Calculated properties

Compound	Space group	Functional	Remark	Magnetic moment [μB per atom]
Bi1 Fe1 O6 Sr2	C2/m, monoclinic	r2SCAN+U	-	0.00
BaTm2S4	Pnma	DFT-HSE06	4f moments left out	0.00